Computed values

Crystal  System  Theory  Remark  ¹⁷O Fermi contact term [MHz]  Smallest-magnitude principal value of the ¹⁷O hyperfine tensor [MHz]  ¹⁷O hyperfine principal value (intermediate in magnitude) [MHz]  ¹⁷O hyperfine coupling Azz (largest-magnitude principal value) [MHz]
amorphous InGaZnO4 of low density (4.75 g/cm³)  O atom (neighbours Zn at 2.10 Å (which has 4 O), In at 2.15 Å (5 O), In at 2.16 Å (3 O), In at 2.36 Å (6 O); 2.87 Å from the defect) at an O vacancy (charge +1; the missing O was bonded to 2 In and 1 Zn; nearest metals In at 2.0 Å, In at 2.5 Å, Zn at 2.7 Å, Ga at 3.3 Å and In at 3.6 Å)  HSE06 on r2SCAN geometries  not checked against measurements; a learned potential made the glass; this form is never the stable one in HSE06  -53.9  -39.7  -40.2  -81.8